First-principles data

[HSE06+D3(BJ)] SnPt3S4Se4 in Cm, sheet, 2 layers: calculated electronic band gap = 1.29 eV
[DFT (r2SCAN)] LaRhIn in P-62m, (10-10) surface, 6.5 Å film: calculated electronic band gap = 0.00 eV
[HSE06+D3] RhBr₃ (rhodium tribromide) in C2/m, ultrathin sheet, 2-layer slab: calculated electronic band gap = 2.80 eV
[optB88-vdW] Pt2Pd3Cu in P4/mmm, (101) surface, 10.7 Å film: calculated electronic band gap = 0.00 eV